First-principles data

formula	symmetry	case	method	remark	result
SiO2(101) (α-cristobalite, single SiOH: 4.9 nm⁻²)	-	surface O atom (bonded to Si, and to Si of the adsorbate; 0.4 Å below the adsorbate-free surface's top heavy atom) beside the adsorbed product of the step O-Si(nPr)Cl2* + H2O → O-Si(nPr)Cl(OH)* + HCl (earlier: Si(nPr)Cl3 binds at O-H and loses Cl as HCl), at a coverage of 0.61/nm²	r2SCAN on r2SCAN+rVV10 geometries	the product may have lower forms	atoms-in-molecules (AIM) charge on O in the ground state -1.64 e; Bader atomic charge q(O) in the core-hole final state, hole charge counted -0.92 e
adsorbate-free hexagonal La2O3(0001)	-	surface O atom (bonded to 2 La, and to Hf of the adsorbate; 1.1 Å above the adsorbate-free surface's top heavy atom) beside the adsorbed product of the step Hf(NMe2)4 → Hf(NMe2)3* + NMe2*, at a coverage of 0.83/nm²	r2SCAN on r2SCAN+rVV10 geometries	the product may have lower forms; a little less sure, as it converged slowly	Bader atomic charge q(O) in the core-hole final state, hole charge counted -0.80 e
alpha-aluminium oxide	R-3c, no. 167	La-on-Al substitution adjacent to H in an interstitial position, defect charge of -1	r2SCAN	-	atoms-in-molecules (AIM) charge of one oxygen atom 3.4 Å from the defect's center -1.68 e; O Bader charge (mean of 2 atoms, 3.7 Å from defect centre) -1.66 e; atoms-in-molecules (AIM) charge of one oxygen atom 4.2 Å from the defect's center -1.67 e
hafnium zirconate	Pc, no. 7	Mg-on-Hf substitution adjacent to an O vacancy, polar orthorhombic polymorph, (001) planes occupied alternately by hafnium and zirconium, defect of net charge -2 at the oxygen position 2.13 to 2.25 Å from 2 Hf and 2.13 to 2.26 Å from 2 Zr	r2SCAN	the vacancy's electrons may be shared out unevenly	atoms-in-molecules (AIM) charge of one oxygen atom 1.9 Å from the defect's center -1.39 e; O Bader charge (mean of 2 atoms, 2.1 Å from defect centre) -1.38 e; atoms-in-molecules (AIM) charge of one zirconium atom 2.7 Å from the defect's center 2.38 e; atoms-in-molecules (AIM) charge of one hafnium atom 2.7 Å from the defect's center 2.13 e; O Bader charge (mean of 3 atoms, 2.9 Å from defect centre) -1.34 e; atoms-in-molecules (AIM) charge of one zirconium atom 2.9 Å from the defect's center 2.28 e
InGaZnO4 (amorphous, bare surface)	-	surface O atom (bonded to 3 Zn, and to Si of the adsorbate; 1.6 Å below the adsorbate-free surface's top heavy atom) beside intact adsorbed SiHCl3, at a coverage of 0.86/nm²	r2SCAN on r2SCAN+rVV10 geometries	one small patch, and a learned potential made the glass; partly dissociated, with a bond stretched by over 18%; at best metastable, as a reacted form is lower	atoms-in-molecules (AIM) charge on O in the ground state -1.47 e; Bader atomic charge q(O) in the core-hole final state, hole charge counted -0.90 e
monoclinic hafnium dioxide	-	Pb-on-Hf substitution, defect charge of -2	r2SCAN	-	atoms-in-molecules (AIM) charge of one oxygen atom 2.2 Å from the defect's center -1.27 e; atoms-in-molecules (AIM) charge of one oxygen atom 2.3 Å from the defect's center -1.26 e; O Bader charge (mean of 2 atoms, 2.4 Å from defect centre) -1.29 e; O Bader charge (mean of 3 atoms, 2.5 Å from defect centre) -1.33 e; atoms-in-molecules (AIM) charge of one hafnium atom 3.3 Å from the defect's center 2.62 e; Hf Bader charge (mean of 5 atoms, 3.5 Å from defect centre) 2.64 e
hydroxylated m-ZrO2(-111) slab with 4.5 bridge-bonded OH per nm² of surface	-	O atom (in HO2; bonded to H and O, and to Zr of the surface; donating an H bond to O) of reacted H2O2 (split into HO2 (on Zr) and H (on O)), at a coverage of 0.75/nm²	r2SCAN on r2SCAN+rVV10 geometries	other products may be lower	atoms-in-molecules (AIM) charge on O in the ground state -0.74 e
bixbyite indium sesquioxide	Ia-3, no. 206	As-on-O substitution, charge +1, atom: O with 1 As at 1.88 Å and 2 In at 2.20 to 2.21 Å, 1.9 Å from the defect	r2SCAN	-	QTAIM atomic charge of O in the ground state -1.22 e; change in O Bader charge relative to the perfect crystal 0.07 e
tantalum metal	Im-3m, no. 229	O(i) migration, at the highest-energy saddle point for 3D diffusion, O coordinated by 4 Ta	r2SCAN	-	q_Bader(O) -1.34 e; O Bader volume 9.0 Å3
amorphous HfO2 between TiN(001) electrodes with 5.2 more O per nm²	-	O atom (bonded to 3 Hf at 2.01 to 2.29 Å; 4.2 Å into the amorphous HfO2 from the electrode's outer plane) in a stack	r2SCAN	one small model of the interface; the stack has a lower, rebuilt form	oxygen net charge from Bader partitioning of the ground-state density -1.32 e; increase in electron population on the core-hole atom from states within about 1 eV of the Fermi energy 0.00
pristine wurtzite ZnO(10-10)	-	surface O atom (bonded to Mo of the adsorbate; 2.7 Å above the adsorbate-free surface's top heavy atom) beside the adsorbed product of the step MoO2Cl* → MoO2* + Cl* (earlier: MoO2Cl2 dissociates at its bond to Cl), at a coverage of 0.75/nm²	r2SCAN on r2SCAN+rVV10 geometries	the product may have lower forms	atoms-in-molecules (AIM) charge on O in the ground state -0.80 e; Bader atomic charge q(O) in the core-hole final state, hole charge counted -0.51 e
tetragonal rutile stannic oxide	-	Mo-on-Sn substitution, charge +2, atom: O with 1 Mo at 1.92 Å and 2 Sn at 2.17 to 2.18 Å, 1.9 Å from the defect	r2SCAN	-	QTAIM atomic charge of O in the ground state -1.15 e; change in O Bader charge relative to the perfect crystal 0.14 e